Calculated properties

m-hafnia, Au-on-Hf substitution, spin magnetic moments of 0 and 1 μB in charge states -3 and -4, respectively | HISS (remark: it has rearranged away from the named sites; one charge is never the lowest (negative U); the host also self-traps holes; such values missed their lab check) | luminescence band width at 0 K for capture of a hole by the defect with charge -4: 0.51 eV
a free-standing (11-20) film of 2 cation layers cut from α (corundum, R-3c) Al2O3, indexed on a 4.8 × 4.8 × 13.0 Å cell, bare | HSE06 on r2SCAN+rVV10 geometries (remark: this method missed its lab check; it may have no barrier to the lower form; only metastable; the k-mesh can miss a band edge) | average bulk-referenced IP of the two surfaces: 9.17 eV
3C-silicon carbide, N at an interstitial site, 3C polytype, charge state 0, S = 1/2, approximately C_2v symmetry | DD-PBE0 on HSE06 geometries | combined contribution of all carbon atoms to the net spin magnetisation: 0.82 electrons | combined contribution of all nitrogen atoms to the net spin magnetisation: 0.07 electrons | combined contribution of all silicon atoms to the net spin magnetisation: 0.11 electrons
aqueous cleavage of the Si-O bond of Si(CH2SiH3)(OH)2-OSiH3 (a cluster model of a low-k film or a silane's monolayer) by acid hydrolysis with H3O⁺, with 3 extra explicit water molecules and 1 M etchant, via an associative route | ωB97M-V/C-PCM//B3LYP-D4 (remark: this method missed its lab check; probably too high, as the hydronium must stay beside the bond) | Δ‡G at 25 °C (greatest increase from the reactants or any preceding local minimum): 99.6 kJ mol⁻¹ | log10 of the per-bond transition state theory rate in s⁻¹ at 25 °C in 1 M etchant: -4.7
a-Si3N4 with 4.3 NH2/nm² and 4.3 NH/nm², reaction N-H* + RuCpEt(CO)2 → N-RuEt(CO)2* + CpH (RuCpEt(CO)2 = dicarbonyl(cyclopentadienyl)(ethyl)ruthenium) at a full inhibitor layer of acetylacetone (enol) (bound by Hacac + NH2* → C5H7O2* + NH3; 3.4 per nm²), less one molecule per cell,, surface cell area 1.16 nm², p = 10 Pa | transition-state theory on ωB97M-V//r2SCAN+rVV10 (remark: not checked against measurements; an unconfirmed saddle; its edge-sharing tetrahedra may be unusually reactive; one patch of a glass that a learned potential made; the separated products may be too high; the slab has a lower form; with estimated vibrations) | log10(r_net / s⁻¹) per site at 150 °C, competing reactions neglected: -25.4 | log10(r_net / s⁻¹) per site at 250 °C, competing reactions neglected: -20.9 | log10(r_net / s⁻¹) per site at 350 °C, competing reactions neglected: -17.8
gas-phase dissociative electron attachment e⁻ + GaMeCl2 → GaCl2⁻ + CH3 | CCSD(T)//ωB97X-D3(BJ) (remark: not checked against measurements) | 0 K thermochemical threshold energy: 0.16 eV
gas-phase dissociative electron attachment e⁻ + ZrCpBr3 → ZrCpBr2 + Br⁻ | ωB97M-V//ωB97X-D3(BJ) (remark: not checked against measurements) | 0 K thermochemical threshold energy: 0.69 eV
Ta(NH)F4* → TaNF4* + H* on the N-terminated ε-TaN(10-11) surface | r2SCAN+rVV10//rev-vdW-DF2 (remark: this method puts whole depositions too far uphill) | ΔE of reaction with adsorbates at infinite separation: -0.91 eV
Si-doped InAs (F-43m, 2.8×10²⁰ cm⁻³, 1.56% of As sites substituted), periodic doping, neutral charge state, lattice vectors held at pristine r2SCAN+rVV10 values, SOC off | LAK on r2SCAN geometries (remark: not checked against measurements) | Fermi level position below the valence band maximum of the undoped host at the same hole concentration with a jellium background: 0.111 eV
interstitial Ti atom located within the sheet of suspended monolayer InSe | HSE06 (remark: the same atoms are lower as another defect; not checked against measurements) | E_form of the neutral defect relative to bulk hcp Ti: 1.83 eV
adlayer of EtCp on Ni/Si-terminated NiSi(111), 1.16 nm² surface supercell | RPBE//rev-vdW-DF2 (remark: not checked against measurements) | average formation energy per adsorbate at a coverage of 0.9 nm⁻², relative to gas-phase CH4 and H2: 7.43 eV | average formation energy per adsorbate at a coverage of 1.7 nm⁻², relative to gas-phase CH4 and H2: 7.49 eV | average formation energy per adsorbate at a coverage of 2.6 nm⁻², relative to gas-phase CH4 and H2: 7.55 eV | average formation energy per adsorbate at a coverage of 3.5 nm⁻², relative to gas-phase CH4 and H2: 8.17 eV | average formation energy per adsorbate at a coverage of 4.3 nm⁻², relative to gas-phase CH4 and H2: 8.75 eV
two-atom system of uncharged Ne and I in free space, lowest state found, E_int/Vnn, with Vnn the nuclear repulsion energy | scalar-relativistic r2SCAN (remark: not checked against measurements) | screening function at r = 1.1 Å: 0.00832 | screening function at r = 1.2 Å: 0.00589 | screening function at r = 1.3 Å: 0.00425 | screening function at r = 1.4 Å: 0.00313 | screening function at r = 1.5 Å: 0.00234 | screening function at r = 1.6 Å: 0.00176
adsorbed MoOI3 on Mo(321) | detailed balance with unit sticking on RPBE//rev-vdW-DF2 (remark: the same calculation in rev-vdW-DF2 missed its lab check on binding energies; a pose with a barely broken bond is lower; some starts fell apart, so it may be short-lived) | log10 of the desorption rate constant in s⁻¹ at 200 °C: -35.6 | log10 of the desorption rate constant in s⁻¹ at 300 °C: -26.1 | log10 of the desorption rate constant in s⁻¹ at 400 °C: -19.4
zincblende indium phosphide, La-on-In substitution, neutral charge state, defect density 1×10²⁰ cm⁻³ | PBEsol (partly with r2SCAN force constants) + T-matrix and Boltzmann transport (remark: the same calculation in r2SCAN missed its lab check; from a small supercell, whose images affect the defect strongly) | κ_lat at 300 K with the defects modeled as pure mass disorder: 43.6 W/m-K | κL (300 K, defect IFC perturbation only): 16.7 W/m-K
ruthenium (P6_3/mmc), sulfur on a ruthenium site at an I2-type (0001) stacking fault | r2SCAN | net atomic charge of S from Bader analysis, site nearest the fault plane: -0.58 e | nearest-neighbor distance of S on the site nearest the fault plane: 2.346 Å | net atomic charge of S from Bader analysis, far from the fault: -0.56 e | distance between S and its closest neighboring atom, far from the fault: 2.386 Å | defect relaxation volume away from the fault, in the bulk-like region: 1.6 Å3
gas-phase reaction H2O + cyclo[NHSiH2NHSiH2] → NH2SiH2NHSiH2OH, second reactant: a molecular model of a silazane ring of two Si; surface modeled: silicon nitride | ωB97X-D3(BJ) (remark: a structure keeps a stray imaginary mode) | ΔS‡ (298 K, 1 bar, singlet path, vs. separated reactants): -151.4 J/(mol K) | ZPE(TS) − ΣZPE(isolated reactants) for the singlet path: 7.2 kJ mol⁻¹
Be-doped InP (F-43m, 6.1×10²⁰ cm⁻³, 3.12% of In sites substituted), periodic doping, neutral charge state, lattice vectors held at pristine r2SCAN+rVV10 values, SOC off | r2SCAN (remark: not checked against measurements) | number of valence-band holes per acceptor: 1
gas-phase electron-impact dissociative ionization SiCl(OH)2 + e⁻ → Cl⁺ + Si(OH)2 + 2e⁻ | CCSD(T)//ωB97X-D3(BJ) (remark: not checked against measurements) | 0 K thermochemical threshold energy: 15.56 eV
a free-standing (001) film of 5 cation layers cut from antipolar orthorhombic (Pbca) ZrO2, indexed on a 10.1 × 5.3 × 5.1 Å cell, bare | one-shot HSE06 on r2SCAN+rVV10 orbitals and geometries (remark: not checked against measurements) | specific surface energy (mean of both faces): 1.7 J/m2 | ΔE vs. bulk monoclinic (P21/c): 608.1 meV per cation | bulk energy difference ΔE, parent phase minus monoclinic (P21/c) phase: 54.5 meV per cation
amorphous Si42C10O64 cell representing H-free SiOC with 9 at.% C, reaction Si-C + H2O → Si-OH + H-C of one molecule with one Si-C bond, at one 1.94 Å bond picked for a low transition state, with the attacked Si bonded to 3 O and 1 C, and the leaving C to 4 Si at angles of 106°, 110° and 114° to the bond, at the transition state | r2SCAN+rVV10 (remark: the glass is a bond-switching model) | imaginary vibrational frequency with the remaining glass atoms frozen: 291 1/cm | Si–C distance (attacked atom to leaving atom): 2.88 Å | separation between the Si under attack and the incoming molecule's O: 1.76 Å | d(O_molecule–H_transferred): 1.00 Å | distance between the leaving C and the transferred H: 1.93 Å
Rh6/Rh(111), putative global minimum, unreacted with the surface | r2SCAN+rVV10 (remark: this method missed its lab check; the program warned about an electronic state; the slab's magnetism may be an artefact; its magnetic state differs between methods) | Eb = [n E_adatom/slab − E_cluster/slab − (n − 1) E_slab]/n: 0.83 eV | adatom detachment energy (one atom, final state an isolated adatom): 1.21 eV | excess energy per atom relative to the bulk metal: 0.79 eV | Eb/n relative to isolated gas-phase atoms (positive = bound): 5.00 eV | splitting energy into 4-atom + 2-atom adsorbed clusters: 1.69 eV | splitting energy into 3-atom + 3-atom adsorbed clusters: 1.52 eV
ordered In0.125Al0.875N (Cm), Ni-on-Al substitution, ordered alloy, Wyckoff position 2a, coordinated by 4 N at an average distance of 1.91 Å | r2SCAN | Q_Bader(Ni), q = +2: 1.20 e | Q_Bader(Ni), q = +1: 1.19 e | Q_Bader(Ni), q = 0: 1.18 e | Q_Bader(Ni), q = -1: 1.01 e | Q_Bader(Ni), q = -2: 0.52 e
amorphous SiO2 with 4.1 OH groups per square nanometer, reaction O-H* + O-GaMe2* → (O)2GaMe* + CH4 (later ligand exchange; following O-H* + GaMe3 → O-GaMe2* + CH4; the grafted Ga is bonded to one O and one OH of the surface), surface cell area 1.45 nm² | rev-vdW-DF2//r2SCAN+rVV10 (remark: not checked against measurements; one patch of a glass that a learned potential made) | net reaction energy to the desorbed, separated products: -0.06 eV | energy of reaction to the separated products, best of the sites examined: -0.17 eV | reaction energy ΔE before by-product desorption, products adsorbed: -0.21 eV | desorption energy of the gas-phase product: 0.15 eV
adsorbed Si(CH3)2(OC(CF3)(CHC(CF3)(O))) on iridium (111) | rev-vdW-DF2 (remark: this method missed its lab check) | E_form relative to CH4, SiH4, H2O, HF and H2 gases: 6.80 eV